First-principles data

- La2Ge2Se (R-3m), on the lattice of La2Ge2Te: DFT-PBEsol (remark: without LO-TO splitting) ω_max(Γ) 176 cm⁻¹
- orthorhombic perovskite lanthanum gallate, +4.5% shear strain between [001] and [010]: PET-MAD-S 1.6 (machine-learned potential) (remark: without LO-TO splitting) ω_max(Γ) 696 cm⁻¹
- rocksalt scandium monosulfide, -2.25% uniaxial strain along [001]: optB86b-vdW (remark: without LO-TO splitting) ω_max(Γ) 368 cm⁻¹
- Cd₇S₃SeTe₃ (R3m): DFT (r2SCAN) (remark: without LO-TO splitting) ω_max(Γ) 285 cm⁻¹
- GaLa₂Si₂ (Immm): PET-MAD-S 1.6 (machine-learned potential) (remark: without LO-TO splitting) ω_max(Γ) 288 cm⁻¹
- In2GaSb3 (P3m1): DFT-PBEsol (remark: without LO-TO splitting) ω_max(Γ) 203 cm⁻¹
- CGeZr₂ (R3m): HISS (remark: without LO-TO splitting) ω_max(Γ) 595 cm⁻¹
- Ca₂IO₆Tl (R3): MACE-MPA-0 (machine-learned potential) (remark: without LO-TO splitting) ω_max(Γ) 642 cm⁻¹
- Cs₃H₄KPt₂ (P-4m2): DFT-PBEsol (remark: without LO-TO splitting) ω_max(Γ) 2006 cm⁻¹
- HfMoN (P4/nmm): DFT (r2SCAN) (remark: without LO-TO splitting) ω_max(Γ) 582 cm⁻¹
- Mo2IrSi3 (P4/mmm): DFT (r2SCAN) (remark: without LO-TO splitting) ω_max(Γ) 369 cm⁻¹
- MnPtNi4 (Cmmm): hybrid DFT (HSE06) (remark: without LO-TO splitting) ω_max(Γ) 253 cm⁻¹
- S₅SeSn₃ (R3): r²SCAN+rVV10 (remark: without LO-TO splitting) ω_max(Γ) 335 cm⁻¹
- AuCo₂Fe₂Ti (Imm2), +2% biaxial strain in the (001) plane: DFT-PBEsol (remark: doubtful; without LO-TO splitting) ω_max(Γ) 345 cm⁻¹
- AlAs₂Ga₃Sb₂ (P3m1), -3% biaxial strain in the (11-20) plane, other dimensions held: DFT-PBEsol (remark: without LO-TO splitting) ω_max(Γ) 369 cm⁻¹
- Ti3Rh (Pm-3m): DFT (r2SCAN) (remark: without LO-TO splitting) ω_max(Γ) 300 cm⁻¹
- Sn4S3Te (C2/m): DFT-PBEsol (remark: without LO-TO splitting) ω_max(Γ) 196 cm⁻¹
- InHgBi2As2 (Pm): DFT (r2SCAN) (remark: without LO-TO splitting) ω_max(Γ) 151 cm⁻¹
- I₆Na₂Te (P-31m), on the lattice of Ag2TeI6: optB88-vdW (remark: without LO-TO splitting) ω_max(Γ) 194 cm⁻¹
- rocksalt zirconium carbide, +2% uniaxial strain along [111], other dimensions held: SG4 (remark: without LO-TO splitting) ω_max(Γ) 440 cm⁻¹ [lab value: unstrained ZrC (Fm-3m): zone-centre TO phonon = 13 THz (zone-centre optical mode, TO and LO not distinguished)]
- SrCu2O2 (I41/amd), -1.6% uniaxial strain along [110]: DFT-PBEsol (remark: without LO-TO splitting) ω_max(Γ) 609 cm⁻¹
- Pb3MgS2Se2 (R-3m): DFT-PBEsol (remark: without LO-TO splitting) ω_max(Γ) 244 cm⁻¹
- Th2NAsO (P3m1): DFT-PBEsol (remark: without LO-TO splitting) ω_max(Γ) 485 cm⁻¹
- PdTa (P4/nmm): hybrid DFT (HSE06) (remark: without LO-TO splitting) ω_max(Γ) 204 cm⁻¹
- Rh₇V (Fm-3m): DFT-PBEsol (remark: without LO-TO splitting) ω_max(Γ) 265 cm⁻¹
- CdO₅Zn₄ (R3m), +3% biaxial strain in the (0001) plane: DFT (r2SCAN) (remark: without LO-TO splitting) ω_max(Γ) 559 cm⁻¹
- orthorhombic tungsten phosphide, +1% biaxial strain in the (010) plane: PET-OMat-S (machine-learned potential) (remark: without LO-TO splitting) ω_max(Γ) 397 cm⁻¹
- Mg₃Se₅Sn₃Te (P3m1): DFT-PBEsol (remark: without LO-TO splitting) ω_max(Γ) 284 cm⁻¹
- Ti₂N (dititanium nitride) (P-3m1): DFT (r2SCAN) (remark: without LO-TO splitting) ω_max(Γ) 571 cm⁻¹
- AlCuGaTi (Pmmm): DFT-PBEsol (remark: without LO-TO splitting) ω_max(Γ) 366 cm⁻¹
- Hg₃MgSSeTe₂ (Pm), on the lattice of MgCd3SeTe2S: DFT-PBEsol (remark: without LO-TO splitting) ω_max(Γ) 347 cm⁻¹
- NiAs-type scandium monotelluride, +2% biaxial strain in the (11-20) plane, other dimensions held: DFT-PBEsol (remark: without LO-TO splitting) ω_max(Γ) 211 cm⁻¹